Calculated properties

r²SCAN run on ZrGeTe3Se (P21/m) finished: hole mass anisotropy ratio m*_max/m*_min in the layer plane = 22.4, minimum in-plane hole mass mh* = 0.23 mₑ
r²SCAN+rVV10 run on In2SSe (R3m, #160) finished: effective hole mass mh* along the direction of largest mass = 2.02 mₑ, energy separation between the highest and second-highest valence bands at the VBM k-point = 0.98 eV, minimum energy separation to the next conduction band for states near the CBM = 1.77 eV, minimum splitting between the top two valence bands near the VBM = 0.89 eV, average effective mass of the heavier carrier = 0.38 mₑ